With r²SCAN, we obtain for the Co-doped Σ19(331)[1-10] symmetric tilt GB of fcc Cu (substituted for the most compressed Cu atom, one solute atom per 1.11 nm² of grain boundary) (remark: this method missed its lab check) an E_seg relative to a substitutional site in bulk Cu (negative if bound) of 0.03 eV.